crystal; system; theory; remark; result
dissociation step *RhH(PF3) → *RhH + *PF3 on the (111) facet of Rh; -; harmonic transition-state theory on rev-vdW-DF2; "this method missed its lab check on barriers; a ligand is bound by another atom than usual"; "log10 of the forward rate constant in s⁻¹ (200 °C) 11.6; log10 of the forward rate constant in s⁻¹ (300 °C) 11.8; log10 of the forward rate constant in s⁻¹ (400 °C) 12.0"
N2O* dissociation to N2* + O* at the (0001) surface of ruthenium; -; harmonic transition-state theory on r2SCAN+rVV10//rev-vdW-DF2; the same calculation in rev-vdW-DF2 missed its lab check on barriers; "log10 of the forward rate constant in s⁻¹ (200 °C) 12.3; log10 of the forward rate constant in s⁻¹ (300 °C) 12.3; log10 of the forward rate constant in s⁻¹ (400 °C) 12.4; log10 of the backward rate constant in s⁻¹ (300 °C, per site at unit coverages) -14.6; log10 of the reaction probability per collision from the gas (300 °C) 0.0"
scission of surface-bound Ti(C6H6)(NH3) into surface-bound Ti(NH3) and C6H6 on the N/Ti termination of TiN(100); -; harmonic transition-state theory on r2SCAN+rVV10//rev-vdW-DF2; the same calculation in rev-vdW-DF2 missed its lab check on barriers; "log10 of the forward rate constant in s⁻¹ (200 °C) -4.6; log10 of the forward rate constant in s⁻¹ (300 °C) -1.0; log10 of the forward rate constant in s⁻¹ (400 °C) 1.5; log10 of the backward rate constant in s⁻¹ (300 °C, per site at unit coverages) 13.1"
the reaction Al(CH3)3F* → Al(CH3)3* + F* on Al-terminated γ-TiAl(110); -; harmonic transition-state theory on rev-vdW-DF2; "this method missed its lab check on barriers; the surface itself rearranges; DFT didn't follow the whole path; further bonds break past the saddle"; "log10 of the forward rate constant in s⁻¹ (200 °C) 4.0; log10 of the forward rate constant in s⁻¹ (300 °C) 5.4; log10 of the forward rate constant in s⁻¹ (400 °C) 6.3; log10 of the backward rate constant in s⁻¹ (300 °C, per site at unit coverages) 7.0"
surface reaction NiI(ads) → Ni(ads) + I(ads) on Si-terminated NiSi2(111); -; harmonic transition-state theory on RPBE//rev-vdW-DF2; -; "log10 of the forward rate constant in s⁻¹ (200 °C) 6.9; log10 of the forward rate constant in s⁻¹ (300 °C) 7.8; log10 of the forward rate constant in s⁻¹ (400 °C) 8.5; log10 of the backward rate constant in s⁻¹ (300 °C, per site at unit coverages) 8.3"
dissociation of adsorbed HCl into adsorbed Cl and H on Ir(111); -; harmonic transition-state theory on rev-vdW-DF2; this method missed its lab check on barriers; "log10 of the forward rate constant in s⁻¹ (200 °C) 12.0; log10 of the forward rate constant in s⁻¹ (300 °C) 11.9; log10 of the forward rate constant in s⁻¹ (400 °C) 11.9; log10 of the backward rate constant in s⁻¹ (300 °C, per site at unit coverages) 3.2; log10 of the reaction probability per collision from the gas (300 °C) -0.2"
SiI3OH(ads) → SiI3(ads) + OH(ads) on Mo3Si(110) with Si termination; -; harmonic transition-state theory on r2SCAN+rVV10//rev-vdW-DF2; "the same calculation in rev-vdW-DF2 missed its lab check on barriers; DFT didn't follow the whole path"; "log10 of the forward rate constant in s⁻¹ (200 °C) -2.2; log10 of the forward rate constant in s⁻¹ (300 °C) 0.5; log10 of the forward rate constant in s⁻¹ (400 °C) 2.3; log10 of the backward rate constant in s⁻¹ (300 °C, per site at unit coverages) 0.5; log10 of the reaction probability per collision from the gas (300 °C) 0.0"
the reaction SiH2Cl* → SiH2* + Cl* on Si-terminated TaSi2(10-12); -; harmonic transition-state theory on RPBE//rev-vdW-DF2; -; "log10 of the forward rate constant in s⁻¹ (200 °C) 9.1; log10 of the forward rate constant in s⁻¹ (300 °C) 9.7; log10 of the forward rate constant in s⁻¹ (400 °C) 10.2; log10 of the backward rate constant in s⁻¹ (300 °C, per site at unit coverages) 6.9"
the reaction MoO(OH)* + H* → MoO* + H2O* on Mo(111); -; harmonic transition-state theory on RPBE//rev-vdW-DF2; "the saddle is only one stage's, and another may be higher; DFT didn't follow the whole path"; "log10 of the forward rate constant in s⁻¹ (200 °C, per site at unit coverages) -7.9; log10 of the forward rate constant in s⁻¹ (300 °C, per site at unit coverages) -4.2; log10 of the forward rate constant in s⁻¹ (400 °C, per site at unit coverages) -1.6; log10 of the backward rate constant in s⁻¹ (300 °C, per site at unit coverages) 5.8"
the reaction SiClN(CH3)2* → N(CH3)2* + SiCl* on Si-terminated tetragonal MoSi2(112); -; harmonic transition-state theory on RPBE//rev-vdW-DF2; -; "log10 of the forward rate constant in s⁻¹ (200 °C) 12.1; log10 of the forward rate constant in s⁻¹ (300 °C) 12.3; log10 of the forward rate constant in s⁻¹ (400 °C) 12.4"
the reaction Mo((CH3)3CN)* → MoN* + CH3C(CH3)CH3* on Mo/N-terminated β-Mo2N(001); -; harmonic transition-state theory on r2SCAN+rVV10//rev-vdW-DF2; "the same calculation in rev-vdW-DF2 missed its lab check on barriers; the program warned about an electronic state; the barrier may be too low, as DFT didn't follow the whole path"; "log10 of the forward rate constant in s⁻¹ (200 °C) -3.7; log10 of the forward rate constant in s⁻¹ (300 °C) -0.7; log10 of the forward rate constant in s⁻¹ (400 °C) 1.4"
SiICH2CHCH2(ads) → SiCH2CHCH2(ads) + I(ads) on Si-terminated CoSi2(111); -; harmonic transition-state theory on RPBE//rev-vdW-DF2; -; "log10 of the forward rate constant in s⁻¹ (200 °C) 9.1; log10 of the forward rate constant in s⁻¹ (300 °C) 9.8; log10 of the forward rate constant in s⁻¹ (400 °C) 10.4; log10 of the backward rate constant in s⁻¹ (300 °C, per site at unit coverages) 3.6"
reaction AlH3(N(CH3)3)* → AlH3* + N(CH3)3* on Al/Ni-terminated NiAl(110) precovered with 6.4 Cl per nm²; 0.94 nm² surface supercell; harmonic transition-state theory on RPBE//rev-vdW-DF2; "the layer rearranges into a higher form than its reference, and a lower one may exist; the search may have missed a lower arrangement of the layer; only an estimate, as no saddle converged; may be too fast, as any rise to the separated fragments isn't counted"; "log10 of the forward rate constant in s⁻¹ (200 °C) 3.2; log10 of the forward rate constant in s⁻¹ (300 °C) 5.3; log10 of the forward rate constant in s⁻¹ (400 °C) 6.8"
Al(CH3)3* + TaF5* → Al(CH3)3F* + TaF4* step on the (110) surface of Al3Ta with Al termination; -; harmonic transition-state theory on rev-vdW-DF2; "this method missed its lab check on barriers; further bonds break past the saddle"; "log10 of the forward rate constant in s⁻¹ (200 °C, per site at unit coverages) -4.5; log10 of the forward rate constant in s⁻¹ (300 °C, per site at unit coverages) -1.2; log10 of the forward rate constant in s⁻¹ (400 °C, per site at unit coverages) 1.1; log10 of the backward rate constant in s⁻¹ (300 °C, per site at unit coverages) -4.6"
the reaction CH3CH2CH* → CH3CH2C* + H* on Ni/Si-terminated NiSi(111); -; harmonic transition-state theory on RPBE//rev-vdW-DF2; -; "log10 of the forward rate constant in s⁻¹ (200 °C) 2.8; log10 of the forward rate constant in s⁻¹ (300 °C) 4.7; log10 of the forward rate constant in s⁻¹ (400 °C) 6.0; log10 of the backward rate constant in s⁻¹ (300 °C, per site at unit coverages) 4.4"
the reaction CH3F* → CH3* + F* on Si-terminated NbSi2(10-12); -; harmonic transition-state theory on optB88-vdW//rev-vdW-DF2; "the same calculation in rev-vdW-DF2 missed its lab check on barriers; a structure isn't fully relaxed"; "log10 of the forward rate constant in s⁻¹ (200 °C) 6.2; log10 of the forward rate constant in s⁻¹ (300 °C) 7.5; log10 of the forward rate constant in s⁻¹ (400 °C) 8.4; log10 of the backward rate constant in s⁻¹ (300 °C, per site at unit coverages) -10.8; log10 of the reaction probability per collision from the gas (300 °C) -5.3"